First-principles data

crystal	system	theory	change in cation energy upon optimization from the neutral structure to loosely bound fragments [eV]	E⁻(R_anion) − E⁻(R_neutral) for an anion made of weakly interacting fragments [eV]
gaseous MoO2Cl2(thf)	name: dichlorodioxo(tetrahydrofuran)molybdenum	ωB97M-V//ωB97X-D3(BJ)	-1.25	-1.11